Computed values

CuCdGaS3 (Cm), (001) plane strained biaxially by +3%
functional: DFT-r2SCAN
unit cell dimension a: 13.25 angstrom
b-axis lattice constant: 3.964 angstrom
c: 5.368 angstrom
ρ_calc: 4.465 g/cm3
mean distance to the closest neighbouring atom: 2.333 angstrom
shortest Ga–X distance (X in the first shell): 2.253 angstrom

Ga2PAs (P3m1)
functional: DFT-r2SCAN
unit cell dimension a: 3.917 angstrom
c: 6.463 angstrom
ρ_calc: 4.745 g/cm3
mean distance to the closest neighbouring atom: 2.388 angstrom